DFT results

Er substituting for Ti (ErTi) in cubic strontium titanate [Pm-3m] was studied in DFT (r2SCAN), where its Er–O nearest-neighbour bond length for charge +1 equals 2.10 Å, its off-center distance of the Er dopant, charge state +1 equals 0.12 Å, its Er–O nearest-neighbour bond length for charge -1 equals 2.11 Å and its off-center distance of the Er dopant, charge state -1 equals 0.00 Å.